Simulation summary

ordered Mg0.625Hg0.375 (P6_3/mcm), DFT-r2SCAN optimised crystal structure / r2SCAN+SOC + Boltzmann transport with a constant mean free path (remark: not checked against measurements) / three-axis average of the transverse orbital MR at a field-mean free path product of 100 T nm 5.2 % / three-axis average of the transverse orbital MR at a field-mean free path product of 1000 T nm 95 % / longitudinal orbital MR ratio [ρ(B) − ρ(0)]/ρ(0) at Bℓ = 100 T nm, three-axis mean 2.4 % / longitudinal orbital MR ratio [ρ(B) − ρ(0)]/ρ(0) at Bℓ = 1000 T nm, three-axis mean 27 %
InGaZnO4 (amorphous, quench rate = 3 K/ps), Ga atom (bonded to 4 O; 3.60 Å from the defect) at an O vacancy holding one H (charge -1; as H on metal; the missing O was bonded to 3 In; nearest metals In at 1.9 Å, In at 1.9 Å, In at 2.0 Å, Zn at 2.9 Å and Ga at 3.5 Å) / HSE06 on r2SCAN geometries (remark: such values missed their lab check; a learned potential made the glass; metals trap two of the electrons, and in HSE06 such forms are almost never as stable as charge +1; includes a lasting rearrangement of the glass) / gallium-71 quadrupolar coupling C_Q 16.5 MHz
bixbyite In2O3, Al-H pair (Al_In–H_i), charge +1, C1 symmetry, local vibrational mode: the 2nd highest of 4, a bend or wag of H across its bond to O / RPBE at r2SCAN's lattice / harmonic frequency 967 cm^-1
wurtzite AlN (P63mc), Si on Al's site next to a vacancy of Al, in its lowest form at each charge / DD-r2SCAN (remark: not checked against measurements) / ΔV_rel (q = -2, E_F = E_V) 1.8 Å^3 / relaxation volume in charge state -2 with the Fermi level at the conduction band minimum -12.2 Å^3 / slope of defect formation energy vs. (001) biaxial tensile strain, charge state -2, Fermi level at VBM -317 meV/% / strain derivative of the defect formation energy for uniaxial stress along [100] (tensile strain positive), charge state -2, E_F at the VBM, minimum over defect orientations -132 meV/% / strain coefficient of the formation energy (tension positive) for uniaxial loading along [100] with free lateral relaxation, most positive over orientations, charge -2, Fermi level at E_V -101 meV/%